Computed values

With r2SCAN, we obtain for hole self-trapping in Ba2Cu2Cd2S5 [C2/m] (remark: no self-trapped carrier was found) a trapping energy of 0.00 eV.
With r2SCAN with HSE06 band edges, we obtain for O at the P position (O_P) in wurtzite BP (under the most favorable growth conditions for the defect) a formation energy with the Fermi level at midgap of 4.38 eV.